Formula  Method  Shortest Lu-F bond length (center to ligand) [angstrom]  Longest Lu-F bond length, centre to ligand [angstrom]  Central Lu atomic charge from intrinsic atomic orbitals [e]  Bader partial charge on the Lu centre [e]  Spacing between the two central atoms [angstrom]
gaseous [LuF3]2  PBE0-D3(BJ)  1.953  2.148  1.63  2.32  3.414